Relaxed structures from a DFT study of the ligand transfer F* + AlCl(CH3)2 → CH3* + AlFCl(CH3), which hands CH3 to a top Sc atom (originally bonded to 5 F; already with 1 CH3 in place of as many F) on ScF3(100) at its fivefold site

They can include metastable forms and reference structures, such as a clean host or a free molecule. Learned potentials proposed many of the starting structures, and made any amorphous part.

A slab (CF89H3Sc30), relaxed in r2SCAN+rVV10 with the first 35 atoms held:
123
Lattice="12.7155 0 0 0 12.7155 0 0 0 27.5" pbc="T T F"
F 8.837 1.39 6.002
F 1.21 3.934 6.002
F 6.298 6.477 6
F 11.379 9.02 6.001
F 3.749 11.561 6.002
Sc 8.912 1.263 7.825
Sc 1.282 3.806 7.824
Sc 6.368 6.349 7.822
Sc 11.455 8.892 7.823
Sc 3.825 11.435 7.824
F 10.866 0.598 7.906
F 0.639 1.844 7.917
F 3.237 3.141 7.907
F 5.725 4.387 7.915
F 8.323 5.684 7.906
F 10.812 6.931 7.918
F 0.694 8.227 7.902
F 3.183 9.474 7.919
F 5.78 10.771 7.904
F 8.268 12.017 7.918
F 4.487 0.663 8.087
F 6.963 1.904 8.101
F 9.573 3.205 8.089
F 12.049 4.447 8.099
F 1.943 5.748 8.091
F 4.419 6.989 8.096
F 7.029 8.292 8.088
F 9.506 9.533 8.1
F 12.117 10.835 8.087
F 1.877 12.076 8.102
Sc 0.005 0.001 8.293
Sc 5.091 2.544 8.293
Sc 10.177 5.087 8.293
Sc 2.548 7.63 8.292
Sc 7.634 10.173 8.293
F 8.982 1.202 9.971
F 1.315 3.694 9.976
F 6.414 6.173 9.968
F 11.503 8.759 9.974
F 3.917 11.317 9.983
F 12.665 0.164 10.203
F 5.028 2.7 10.205
F 10.122 5.234 10.217
F 2.472 7.775 10.208
F 7.531 10.301 10.205
F 6.963 8.286 11.768
Sc 8.908 1.258 11.947
Sc 1.275 3.806 11.928
Sc 6.374 6.374 11.914
Sc 11.455 8.893 11.923
F 12.078 10.811 11.933
Sc 3.83 11.446 11.933
F 4.443 0.65 11.998
F 6.977 1.888 12.013
F 9.523 3.198 12.008
F 12.072 4.429 12.041
F 1.887 5.735 11.997
F 4.444 6.966 11.997
F 9.53 9.515 12.039
F 8.304 12.044 12.014
F 1.911 12.056 11.967
F 3.184 3.208 12.149
F 10.83 0.644 12.193
F 0.671 1.897 12.234
F 5.762 4.463 12.243
F 8.277 5.765 12.223
F 10.845 6.993 12.245
F 0.645 8.285 12.217
F 3.221 9.534 12.209
Sc 5.095 2.555 12.257
Sc 10.174 5.077 12.289
Sc 2.555 7.624 12.265
Sc 7.631 10.158 12.254
F 5.737 10.843 12.294
Sc 0.01 12.701 12.254
F 8.845 1.355 13.962
F 1.259 3.944 14.001
F 6.328 6.599 13.997
F 11.405 9.116 13.988
F 3.706 11.597 14.01
F 7.478 9.339 14.095
F 5.01 2.455 14.213
F 2.643 7.5 14.221
F 0.094 12.475 14.2
F 10.223 4.966 14.26
F 8.051 11.663 14.632
Sc 8.677 0.657 15.824
F 10.623 0.099 15.892
H 8.652 3.296 15.865
Sc 1.265 3.762 15.909
Sc 6.374 6.399 15.907
Sc 11.448 8.889 15.888
Sc 7.618 10.184 15.925
Sc 3.746 11.439 15.918
F 6.829 1.442 16.032
F 0.53 1.904 15.965
H 10.395 2.709 15.954
F 5.814 4.476 16.027
F 0.589 8.188 16.025
F 10.814 7.041 16.113
F 3.196 9.542 16.13
F 5.668 10.782 16.102
F 3.108 3.102 16.24
F 8.245 5.792 16.158
F 9.533 9.515 16.165
Sc 5.105 2.494 16.332
F 12.156 4.443 16.325
F 1.937 5.61 16.26
F 4.514 6.95 16.309
F 1.884 11.992 16.311
Sc 12.62 12.65 16.318
F 4.309 0.559 16.373
C 9.413 2.75 16.426
Sc 10.186 5.082 16.411
Sc 2.537 7.58 16.353
F 6.971 8.273 16.472
F 12.143 10.634 16.465
F 8.152 11.77 17.072
H 9.411 2.91 17.504
F 12.487 0.305 18.107
F 5.288 2.699 18.142
F 10.148 5.295 18.23
F 2.431 7.721 18.176

A slab (AlC3ClF89H9Sc30), relaxed in r2SCAN+rVV10 with the first 35 atoms held:
133
Lattice="12.7155 0 0 0 12.7155 0 0 0 27.5" pbc="T T F"
F 8.837 1.39 6.002
F 1.21 3.934 6.002
F 6.298 6.477 6
F 11.379 9.02 6.001
F 3.749 11.561 6.002
Sc 8.912 1.263 7.825
Sc 1.282 3.806 7.824
Sc 6.368 6.349 7.822
Sc 11.455 8.892 7.823
Sc 3.825 11.435 7.824
F 10.866 0.598 7.906
F 0.639 1.844 7.917
F 3.237 3.141 7.907
F 5.725 4.387 7.915
F 8.323 5.684 7.906
F 10.812 6.931 7.918
F 0.694 8.227 7.902
F 3.183 9.474 7.919
F 5.78 10.771 7.904
F 8.268 12.017 7.918
F 4.487 0.663 8.087
F 6.963 1.904 8.101
F 9.573 3.205 8.089
F 12.049 4.447 8.099
F 1.943 5.748 8.091
F 4.419 6.989 8.096
F 7.029 8.292 8.088
F 9.506 9.533 8.1
F 12.117 10.835 8.087
F 1.877 12.076 8.102
Sc 0.005 0.001 8.293
Sc 5.091 2.544 8.293
Sc 10.177 5.087 8.293
Sc 2.548 7.63 8.292
Sc 7.634 10.173 8.293
F 8.999 1.189 9.975
F 1.305 3.701 10.016
F 6.395 6.184 9.965
F 11.498 8.746 9.972
F 3.919 11.317 9.98
F 12.656 0.196 10.197
F 5.03 2.707 10.2
F 10.139 5.242 10.214
F 2.471 7.769 10.21
F 7.528 10.31 10.203
F 6.943 8.297 11.774
Sc 6.368 6.375 11.913
Sc 11.453 8.893 11.919
F 12.065 10.817 11.868
Sc 3.834 11.446 11.929
F 4.435 0.651 11.984
Sc 8.909 1.259 11.951
F 6.983 1.874 11.984
F 9.515 3.199 12.001
Sc 1.275 3.806 11.998
F 1.875 5.744 12.03
F 4.437 6.961 12.017
F 9.526 9.505 12.033
F 1.904 12.042 11.958
F 8.318 12.04 12.031
F 12.059 4.418 12.079
F 10.835 0.643 12.212
Sc 5.101 2.554 12.249
F 3.196 3.208 12.167
F 5.772 4.463 12.243
F 8.276 5.783 12.163
F 0.644 8.307 12.22
F 3.229 9.536 12.194
Sc 7.629 10.157 12.248
Sc 0.008 12.696 12.212
F 0.676 1.872 12.263
Sc 10.167 5.082 12.281
F 10.854 6.998 12.265
Sc 2.55 7.626 12.271
F 5.74 10.856 12.303
F 8.859 1.362 13.975
F 1.26 3.913 14.04
F 6.361 6.608 13.998
F 11.419 9.191 13.986
F 3.691 11.602 14.008
F 7.505 9.37 14.102
F 5.12 2.405 14.191
F 10.081 5.007 14.243
F 2.64 7.564 14.228
F 0.057 12.335 14.174
F 8.053 11.699 14.66
H 8.793 3.281 15.67
Sc 8.654 0.695 15.847
F 0.457 1.847 15.794
Sc 6.366 6.417 15.911
Sc 11.447 8.922 15.882
Sc 7.624 10.211 15.935
Sc 3.753 11.449 15.915
F 10.645 0.153 15.951
F 3.143 3.097 16.015
Sc 1.245 3.752 16.024
F 5.807 4.497 16.004
F 0.58 8.238 16.041
F 6.82 1.445 16.072
F 12.086 4.48 16.086
F 10.777 7.093 16.057
F 5.67 10.806 16.097
F 1.923 5.636 16.223
F 8.223 5.823 16.243
F 3.183 9.57 16.156
F 9.546 9.567 16.183
Sc 12.634 12.658 16.162
Sc 5.081 2.519 16.308
H 10.431 2.726 16.305
F 4.512 6.98 16.313
F 1.861 12.019 16.291
F 4.294 0.564 16.384
Sc 10.177 5.118 16.383
Sc 2.526 7.581 16.359
C 9.353 2.79 16.469
F 6.97 8.305 16.467
F 12.13 10.693 16.508
F 8.165 11.795 17.095
H 9.053 3.057 17.482
F 12.622 0.48 18.088
F 5.217 2.74 18.121
F 10.282 5.328 18.204
F 2.417 7.752 18.179
Cl 1.189 3.331 18.519
H 10.675 3.146 19.365
H 10.179 1.458 19.533
Al 0.019 1.607 19.496
C 10.918 2.2 19.854
H 2.231 0.587 20.275
C 1.26 0.784 20.738
H 10.76 2.352 20.925
H 0.883 12.547 21.122
H 1.449 1.422 21.605

A slab (AlC3ClF89H9Sc30), relaxed in r2SCAN+rVV10 with the first 35 atoms held:
133
Lattice="12.7155 0 0 0 12.7155 0 0 0 27.5" pbc="T T F"
F 8.837 1.39 6.002
F 1.21 3.934 6.002
F 6.298 6.477 6
F 11.379 9.02 6.001
F 3.749 11.561 6.002
Sc 8.912 1.263 7.825
Sc 1.282 3.806 7.824
Sc 6.368 6.349 7.822
Sc 11.455 8.892 7.823
Sc 3.825 11.435 7.824
F 10.866 0.598 7.906
F 0.639 1.844 7.917
F 3.237 3.141 7.907
F 5.725 4.387 7.915
F 8.323 5.684 7.906
F 10.812 6.931 7.918
F 0.694 8.227 7.902
F 3.183 9.474 7.919
F 5.78 10.771 7.904
F 8.268 12.017 7.918
F 4.487 0.663 8.087
F 6.963 1.904 8.101
F 9.573 3.205 8.089
F 12.049 4.447 8.099
F 1.943 5.748 8.091
F 4.419 6.989 8.096
F 7.029 8.292 8.088
F 9.506 9.533 8.1
F 12.117 10.835 8.087
F 1.877 12.076 8.102
Sc 0.005 0.001 8.293
Sc 5.091 2.544 8.293
Sc 10.177 5.087 8.293
Sc 2.548 7.63 8.292
Sc 7.634 10.173 8.293
F 9.027 1.198 9.96
F 1.355 3.681 10.01
F 6.429 6.201 9.961
F 11.49 8.739 9.969
F 3.913 11.373 10.025
F 12.645 0.208 10.195
F 4.886 2.688 10.19
F 10.104 5.236 10.216
F 2.473 7.744 10.207
F 7.55 10.292 10.207
F 6.967 1.896 11.802
F 6.982 8.291 11.785
F 12.074 10.813 11.842
Sc 8.898 1.269 11.927
Sc 6.385 6.385 11.907
Sc 11.46 8.899 11.916
F 9.524 3.202 12.03
Sc 1.282 3.801 11.977
F 12.076 4.435 11.996
F 1.921 5.721 12.007
F 4.461 6.985 12.018
Sc 3.822 11.441 12.003
F 1.909 12.081 11.991
F 8.31 12.054 12.004
F 4.453 0.656 12.144
F 5.75 4.473 12.117
F 9.538 9.527 12.067
F 10.808 0.661 12.238
Sc 5.111 2.562 12.188
F 8.281 5.762 12.235
F 10.839 7.001 12.244
F 0.644 8.274 12.207
F 3.209 9.522 12.156
Sc 12.71 12.7 12.228
F 0.661 1.894 12.271
F 3.195 3.186 12.296
Sc 10.187 5.084 12.282
Sc 2.558 7.618 12.27
Sc 7.635 10.17 12.263
F 5.748 10.847 12.286
F 8.644 1.397 13.938
F 1.162 4.013 14.03
F 6.316 6.508 14.011
F 11.442 9.132 13.986
F 5.469 2.617 14.137
F 7.467 9.334 14.103
F 3.702 11.421 14.068
F 12.709 12.316 14.137
F 2.632 7.517 14.23
F 10.264 4.986 14.256
F 8.013 11.672 14.613
F 0.445 1.884 15.669
H 10.323 2.751 15.651
F 10.573 0.064 15.772
F 4.304 0.704 15.838
Sc 8.663 0.663 15.794
F 3.261 3.224 15.777
Sc 6.398 6.412 15.924
Sc 11.45 8.907 15.888
Sc 7.6 10.198 15.922
Sc 1.276 3.716 15.952
Sc 3.724 11.474 16.044
Sc 5.135 2.52 16.094
H 8.631 3.323 16.09
F 8.267 5.784 16.106
F 10.829 7.051 16.148
F 0.587 8.201 16.071
F 9.524 9.518 16.143
F 5.676 10.808 16.116
F 1.825 12.081 16.142
F 3.169 9.555 16.209
Sc 12.574 12.664 16.201
F 6.851 1.5 16.251
F 5.86 4.461 16.26
F 1.941 5.586 16.279
F 4.524 6.93 16.285
C 9.501 2.723 16.368
F 12.175 4.424 16.386
Sc 10.225 5.082 16.396
Sc 2.537 7.576 16.363
F 6.976 8.267 16.485
F 12.114 10.652 16.496
F 8.169 11.785 17.054
H 1.919 1.986 17.354
H 9.796 2.791 17.415
F 12.449 0.445 17.975
F 4.823 2.317 18.093
H 2.297 3.569 18.21
F 10.057 5.252 18.216
F 2.475 7.612 18.195
C 1.989 2.517 18.307
Cl 3.755 12.15 18.577
H 1.036 2.433 18.825
Al 3.552 1.628 19.148
C 4.026 1.79 21.013
H 5.012 1.366 21.22
H 4.044 2.835 21.335
H 3.311 1.269 21.654

A slab (AlC3ClF89H9Sc30), relaxed in r2SCAN+rVV10 with the first 35 atoms held:
133
Lattice="12.7155 0 0 0 12.7155 0 0 0 27.5" pbc="T T F"
F 8.837 1.39 6.002
F 1.21 3.934 6.002
F 6.298 6.477 6
F 11.379 9.02 6.001
F 3.749 11.561 6.002
Sc 8.912 1.263 7.825
Sc 1.282 3.806 7.824
Sc 6.368 6.349 7.822
Sc 11.455 8.892 7.823
Sc 3.825 11.435 7.824
F 10.866 0.598 7.906
F 0.639 1.844 7.917
F 3.237 3.141 7.907
F 5.725 4.387 7.915
F 8.323 5.684 7.906
F 10.812 6.931 7.918
F 0.694 8.227 7.902
F 3.183 9.474 7.919
F 5.78 10.771 7.904
F 8.268 12.017 7.918
F 4.487 0.663 8.087
F 6.963 1.904 8.101
F 9.573 3.205 8.089
F 12.049 4.447 8.099
F 1.943 5.748 8.091
F 4.419 6.989 8.096
F 7.029 8.292 8.088
F 9.506 9.533 8.1
F 12.117 10.835 8.087
F 1.877 12.076 8.102
Sc 0.005 0.001 8.293
Sc 5.091 2.544 8.293
Sc 10.177 5.087 8.293
Sc 2.548 7.63 8.292
Sc 7.634 10.173 8.293
F 8.984 1.156 9.976
F 1.346 3.661 9.967
F 6.42 6.242 10.003
F 11.49 8.754 9.97
F 3.895 11.276 9.973
F 12.642 0.216 10.198
F 4.994 2.72 10.195
F 10.12 5.247 10.21
F 2.492 7.805 10.204
F 7.551 10.277 10.217
F 4.48 0.618 11.885
Sc 8.917 1.266 11.935
Sc 1.28 3.81 11.914
F 1.936 5.717 11.925
Sc 11.455 8.908 11.922
F 12.102 10.826 11.864
Sc 3.825 11.425 11.922
F 1.921 12.09 11.935
F 6.989 1.908 11.973
F 9.566 3.177 11.993
F 12.094 4.464 11.963
Sc 6.366 6.339 11.984
F 4.448 6.997 12.019
F 9.538 9.535 12.022
F 7.014 8.259 12.073
F 10.812 0.621 12.25
Sc 5.085 2.515 12.21
F 3.172 3.15 12.195
F 5.718 4.417 12.22
F 8.279 5.698 12.211
F 0.629 8.253 12.167
F 5.717 10.791 12.237
F 8.269 12.08 12.164
Sc 0.018 12.706 12.243
F 0.635 1.92 12.256
Sc 10.192 5.086 12.273
F 10.816 7.016 12.28
Sc 2.546 7.616 12.263
F 3.175 9.543 12.265
Sc 7.638 10.163 12.296
F 8.756 1.383 13.983
F 1.255 4.048 13.978
F 6.285 6.394 14.006
F 11.482 9.262 13.967
F 3.757 11.69 13.996
F 4.986 2.203 14.174
F 10.334 4.844 14.213
F 2.481 7.468 14.21
F 0.183 12.468 14.178
F 7.737 10.18 14.261
H 10.023 3.103 15.74
F 10.928 7.079 15.692
F 10.76 0.427 15.775
F 5.781 4.286 15.773
Sc 8.845 1.006 15.894
F 0.633 1.953 15.906
Sc 1.273 3.833 15.882
F 8.306 5.694 15.885
Sc 11.484 8.97 15.869
Sc 3.804 11.425 15.901
Sc 6.356 6.235 15.989
F 3.204 9.551 16.007
F 6.915 1.644 16.124
F 4.456 6.866 16.1
F 6.963 8.128 16.075
F 5.678 10.812 16.127
Sc 5.077 2.454 16.177
F 3.139 3.124 16.175
F 0.603 8.272 16.189
Sc 12.711 0.013 16.285
F 12.174 4.477 16.322
Sc 10.246 5.278 16.331
F 1.931 5.636 16.348
F 9.604 9.43 16.321
F 1.957 12.038 16.335
F 4.382 0.562 16.447
Sc 2.569 7.601 16.351
Sc 7.599 10.012 16.427
F 12.118 10.769 16.392
F 8.299 11.937 16.511
C 9.563 2.931 16.722
H 8.672 3.527 16.925
H 10.283 2.89 17.537
F 12.506 0.423 18.062
F 5.246 2.943 18.109
F 10.249 5.809 18.083
F 2.63 7.78 18.17
F 7.401 9.889 18.238
Cl 6.454 5.849 18.477
H 8.157 2.845 19.259
Al 5.831 3.896 19.529
H 3.508 4.854 19.998
C 7.469 3.019 20.091
H 7.27 2.046 20.552
C 4.266 4.328 20.586
H 8.017 3.613 20.827
H 3.796 3.437 21.011
H 4.519 4.984 21.423

A slab (C2F88H6Sc30), relaxed in r2SCAN+rVV10 with the first 35 atoms held:
126
Lattice="12.7155 0 0 0 12.7155 0 0 0 27.5" pbc="T T F"
F 8.837 1.39 6.002
F 1.21 3.934 6.002
F 6.298 6.477 6
F 11.379 9.02 6.001
F 3.749 11.561 6.002
Sc 8.912 1.263 7.825
Sc 1.282 3.806 7.824
Sc 6.368 6.349 7.822
Sc 11.455 8.892 7.823
Sc 3.825 11.435 7.824
F 10.866 0.598 7.906
F 0.639 1.844 7.917
F 3.237 3.141 7.907
F 5.725 4.387 7.915
F 8.323 5.684 7.906
F 10.812 6.931 7.918
F 0.694 8.227 7.902
F 3.183 9.474 7.919
F 5.78 10.771 7.904
F 8.268 12.017 7.918
F 4.487 0.663 8.087
F 6.963 1.904 8.101
F 9.573 3.205 8.089
F 12.049 4.447 8.099
F 1.943 5.748 8.091
F 4.419 6.989 8.096
F 7.029 8.292 8.088
F 9.506 9.533 8.1
F 12.117 10.835 8.087
F 1.877 12.076 8.102
Sc 0.005 0.001 8.293
Sc 5.091 2.544 8.293
Sc 10.177 5.087 8.293
Sc 2.548 7.63 8.292
Sc 7.634 10.173 8.293
F 9.005 1.103 9.98
F 1.381 3.654 9.967
F 6.418 6.196 9.967
F 11.502 8.752 9.972
F 3.898 11.313 9.969
F 12.618 0.214 10.202
F 4.954 2.696 10.209
F 10.098 5.278 10.2
F 2.493 7.777 10.206
F 7.574 10.341 10.21
F 6.978 1.883 11.83
Sc 8.897 1.261 11.933
F 9.565 3.173 11.936
Sc 1.296 3.797 11.915
F 12.095 4.45 11.907
F 1.948 5.708 11.934
Sc 6.379 6.338 11.918
F 7.001 8.253 11.894
Sc 11.46 8.905 11.924
F 12.091 10.83 11.854
Sc 3.813 11.426 11.919
F 1.9 12.072 11.94
F 4.452 0.627 12.018
F 4.463 6.978 12.022
F 9.537 9.524 12.019
F 0.648 1.908 12.237
F 5.74 4.439 12.225
Sc 10.201 5.075 12.248
F 8.28 5.707 12.202
F 0.639 8.249 12.191
F 3.19 9.522 12.211
F 5.717 10.801 12.215
F 10.791 0.63 12.302
Sc 5.114 2.519 12.266
F 3.191 3.158 12.295
F 10.829 7.009 12.272
Sc 2.554 7.605 12.266
Sc 7.628 10.142 12.273
F 8.274 12.065 12.29
Sc 0.001 12.705 12.256
F 8.625 1.564 13.96
F 1.121 4.063 13.951
F 6.349 6.512 13.986
F 11.509 9.312 13.954
F 3.693 11.561 13.977
F 5.42 2.337 14.214
F 10.266 4.854 14.188
F 2.555 7.439 14.22
F 7.591 9.782 14.2
F 0.136 12.524 14.204
F 10.941 7.096 15.515
F 3.237 3.144 15.641
Sc 8.819 1.076 15.837
H 10.434 3.031 15.825
Sc 1.368 3.802 15.836
Sc 11.495 8.962 15.847
F 8.245 11.876 15.751
F 10.73 0.423 15.94
Sc 6.401 6.302 15.893
Sc 3.778 11.395 15.885
F 0.668 1.953 16.025
F 3.191 9.507 16.014
F 5.973 4.362 16.12
F 8.336 5.849 16.057
F 5.644 10.751 16.132
F 4.38 0.554 16.186
H 8.718 3.613 16.234
F 4.516 6.84 16.202
F 0.603 8.217 16.183
Sc 12.704 0.007 16.342
Sc 5.107 2.472 16.316
F 12.264 4.533 16.259
Sc 10.348 5.313 16.29
F 9.599 9.395 16.27
Sc 7.613 10.054 16.337
F 1.946 12.007 16.35
F 2.03 5.588 16.367
Sc 2.572 7.57 16.368
F 12.133 10.749 16.386
C 9.605 3.055 16.532
F 6.918 8.128 16.456
C 7.081 1.462 17.324
H 6.261 0.779 17.588
H 9.874 3.094 17.585
H 7.889 1.014 17.934
H 6.925 2.395 17.888
F 4.437 2.86 17.985
F 10.428 5.944 18.015
F 12.558 0.313 18.14
F 7.654 10.476 18.121
F 2.64 7.78 18.182

A slab (AlC3ClF89H9Sc30), relaxed in r2SCAN+rVV10 with the first 35 atoms held:
133
Lattice="12.7155 0 0 0 12.7155 0 0 0 27.5" pbc="T T F"
F 8.837 1.39 6.002
F 1.21 3.934 6.002
F 6.298 6.477 6
F 11.379 9.02 6.001
F 3.749 11.561 6.002
Sc 8.912 1.263 7.825
Sc 1.282 3.806 7.824
Sc 6.368 6.349 7.822
Sc 11.455 8.892 7.823
Sc 3.825 11.435 7.824
F 10.866 0.598 7.906
F 0.639 1.844 7.917
F 3.237 3.141 7.907
F 5.725 4.387 7.915
F 8.323 5.684 7.906
F 10.812 6.931 7.918
F 0.694 8.227 7.902
F 3.183 9.474 7.919
F 5.78 10.771 7.904
F 8.268 12.017 7.918
F 4.487 0.663 8.087
F 6.963 1.904 8.101
F 9.573 3.205 8.089
F 12.049 4.447 8.099
F 1.943 5.748 8.091
F 4.419 6.989 8.096
F 7.029 8.292 8.088
F 9.506 9.533 8.1
F 12.117 10.835 8.087
F 1.877 12.076 8.102
Sc 0.005 0.001 8.293
Sc 5.091 2.544 8.293
Sc 10.177 5.087 8.293
Sc 2.548 7.63 8.292
Sc 7.634 10.173 8.293
F 8.999 1.19 9.976
F 1.304 3.701 10.016
F 6.395 6.184 9.965
F 11.497 8.746 9.972
F 3.919 11.316 9.98
F 12.656 0.197 10.196
F 5.03 2.708 10.2
F 10.139 5.242 10.214
F 2.471 7.769 10.21
F 7.529 10.31 10.204
F 6.943 8.297 11.773
Sc 6.367 6.375 11.912
Sc 11.453 8.893 11.919
F 12.065 10.817 11.867
Sc 3.834 11.446 11.929
F 4.435 0.651 11.983
Sc 8.909 1.259 11.951
F 6.983 1.875 11.986
F 9.514 3.199 12.002
Sc 1.274 3.806 11.998
F 1.875 5.743 12.03
F 4.437 6.961 12.017
F 9.526 9.506 12.034
F 1.905 12.043 11.956
F 8.316 12.04 12.031
F 12.059 4.419 12.079
F 10.835 0.642 12.212
Sc 5.1 2.555 12.248
F 3.195 3.207 12.166
F 5.772 4.463 12.243
F 8.276 5.783 12.164
F 0.644 8.306 12.219
F 3.229 9.536 12.196
Sc 7.629 10.157 12.248
Sc 0.008 12.696 12.212
F 0.676 1.872 12.264
Sc 10.167 5.082 12.282
F 10.854 6.999 12.265
Sc 2.55 7.626 12.271
F 5.74 10.855 12.304
F 8.86 1.36 13.976
F 1.261 3.913 14.04
F 6.36 6.609 13.997
F 11.421 9.191 13.986
F 3.69 11.603 14.008
F 7.501 9.368 14.102
F 5.115 2.405 14.19
F 10.082 5.006 14.243
F 2.637 7.563 14.228
F 0.061 12.333 14.173
F 8.058 11.696 14.66
H 8.89 3.252 15.617
Sc 8.656 0.694 15.85
F 0.463 1.844 15.793
F 10.648 0.156 15.944
Sc 6.366 6.416 15.91
Sc 11.447 8.921 15.882
Sc 7.624 10.209 15.935
Sc 3.754 11.449 15.915
F 3.144 3.099 16.017
Sc 1.245 3.751 16.025
F 5.805 4.497 16.002
F 0.58 8.239 16.046
F 6.822 1.448 16.062
F 12.083 4.47 16.089
F 10.778 7.09 16.052
F 5.671 10.806 16.096
F 1.919 5.636 16.225
F 8.222 5.817 16.24
F 3.184 9.569 16.154
F 9.545 9.564 16.184
Sc 12.635 12.656 16.161
Sc 5.083 2.519 16.305
F 4.511 6.979 16.31
F 1.861 12.017 16.295
F 4.296 0.563 16.383
Sc 10.176 5.116 16.385
Sc 2.526 7.58 16.359
H 10.437 2.717 16.466
C 9.348 2.787 16.494
F 6.97 8.303 16.467
F 12.128 10.692 16.507
F 8.162 11.796 17.095
H 8.932 3.093 17.453
F 12.613 0.479 18.087
F 5.229 2.736 18.118
F 10.283 5.34 18.203
F 2.423 7.754 18.179
Cl 1.192 3.323 18.52
H 10.662 3.159 19.334
H 10.16 1.474 19.511
Al 0.001 1.611 19.492
C 10.9 2.215 19.831
H 2.178 0.532 20.292
C 1.221 0.786 20.754
H 10.736 2.376 20.9
H 0.808 12.581 21.177
H 1.442 1.449 21.594

A slab (AlC3ClF89H9Sc30), relaxed in r2SCAN+rVV10 with the first 35 atoms held:
133
Lattice="12.7155 0 0 0 12.7155 0 0 0 27.5" pbc="T T F"
F 8.837 1.39 6.002
F 1.21 3.934 6.002
F 6.298 6.477 6
F 11.379 9.02 6.001
F 3.749 11.561 6.002
Sc 8.912 1.263 7.825
Sc 1.282 3.806 7.824
Sc 6.368 6.349 7.822
Sc 11.455 8.892 7.823
Sc 3.825 11.435 7.824
F 10.866 0.598 7.906
F 0.639 1.844 7.917
F 3.237 3.141 7.907
F 5.725 4.387 7.915
F 8.323 5.684 7.906
F 10.812 6.931 7.918
F 0.694 8.227 7.902
F 3.183 9.474 7.919
F 5.78 10.771 7.904
F 8.268 12.017 7.918
F 4.487 0.663 8.087
F 6.963 1.904 8.101
F 9.573 3.205 8.089
F 12.049 4.447 8.099
F 1.943 5.748 8.091
F 4.419 6.989 8.096
F 7.029 8.292 8.088
F 9.506 9.533 8.1
F 12.117 10.835 8.087
F 1.877 12.076 8.102
Sc 0.005 0.001 8.293
Sc 5.091 2.544 8.293
Sc 10.177 5.087 8.293
Sc 2.548 7.63 8.292
Sc 7.634 10.173 8.293
F 9.022 1.197 9.961
F 1.354 3.683 10.01
F 6.43 6.203 9.961
F 11.493 8.738 9.969
F 3.912 11.374 10.025
F 12.65 0.205 10.196
F 4.89 2.686 10.19
F 10.105 5.236 10.216
F 2.471 7.742 10.208
F 7.55 10.294 10.207
F 6.958 1.869 11.814
F 6.956 8.296 11.788
F 12.051 10.818 11.843
Sc 8.897 1.267 11.93
Sc 6.382 6.382 11.907
Sc 11.459 8.897 11.916
F 9.499 3.209 12.028
Sc 1.279 3.8 11.977
F 12.066 4.411 12
F 1.896 5.727 12.011
F 4.451 6.959 12.018
Sc 3.822 11.438 12.005
F 8.333 12.043 12.013
F 1.901 12.056 11.999
F 4.43 0.661 12.145
F 5.772 4.463 12.114
F 9.53 9.502 12.061
F 10.815 0.681 12.23
Sc 5.109 2.559 12.189
F 8.286 5.783 12.235
F 10.86 6.992 12.244
F 0.65 8.294 12.21
F 3.232 9.512 12.153
Sc 12.709 12.698 12.229
F 0.682 1.885 12.27
F 3.2 3.206 12.293
Sc 10.184 5.082 12.283
Sc 2.556 7.617 12.27
Sc 7.634 10.167 12.259
F 5.755 10.866 12.283
F 8.656 1.395 13.942
F 1.161 4.008 14.031
F 6.311 6.506 14.012
F 11.434 9.135 13.985
F 5.459 2.622 14.139
F 7.47 9.342 14.105
F 3.71 11.414 14.067
F 12.688 12.325 14.14
F 2.633 7.52 14.231
F 10.258 4.985 14.257
F 8.008 11.682 14.625
F 0.445 1.886 15.684
H 10.314 2.755 15.654
F 10.571 0.072 15.804
F 4.31 0.701 15.834
Sc 8.66 0.666 15.802
F 3.251 3.215 15.793
Sc 6.393 6.415 15.924
Sc 11.446 8.909 15.887
Sc 7.599 10.203 15.926
Sc 1.273 3.721 15.955
Sc 3.723 11.476 16.045
Sc 5.131 2.521 16.097
H 8.621 3.327 16.094
F 8.262 5.786 16.11
F 10.823 7.054 16.143
F 0.583 8.201 16.068
F 9.522 9.523 16.149
F 5.675 10.81 16.122
F 1.824 12.078 16.12
F 3.167 9.558 16.215
Sc 12.577 12.663 16.208
F 6.848 1.503 16.252
F 5.854 4.463 16.26
F 1.941 5.589 16.274
F 4.52 6.934 16.29
C 9.492 2.73 16.372
F 12.171 4.431 16.384
Sc 10.22 5.086 16.397
Sc 2.534 7.58 16.363
F 6.974 8.27 16.484
F 12.115 10.652 16.495
F 8.163 11.789 17.065
H 1.844 2.005 17.411
H 9.785 2.792 17.42
F 12.488 0.429 17.987
F 4.817 2.319 18.095
H 2.31 3.596 18.209
F 10.06 5.26 18.218
F 2.466 7.61 18.196
C 1.979 2.556 18.344
Cl 3.72 12.163 18.574
H 1.048 2.517 18.906
Al 3.544 1.643 19.156
C 4.041 1.786 21.017
H 5.027 1.357 21.207
H 4.066 2.827 21.349
H 3.332 1.261 21.662
